Simulation summary

LDA predicts that wurtzite Zn0.67Mg0.33O with Si on 4.17% of the cation sites and compensating vacancies on 4.17% of the cation sites (stress-free, one quasi-random Zn28Mg16Si2O48 cell) (remark: not checked against measurements) has a vL along c at constant D of 6.49 km/s.